[MS1] magnesium pyrovanadate (Mg2V2O7) [No. 12], (110) surface, 15.1 Å thick layer: electron affinity (EA) = 4.37 eV
[HSE06] zinc monoxide (ZnO) [No. 108], (110) surface, 13.5 Å thick layer: electron affinity (EA) = 3.95 eV [experimental value: ZnO (P63mc): electron affinity 4.3 eV (quoted as conduction band energy)]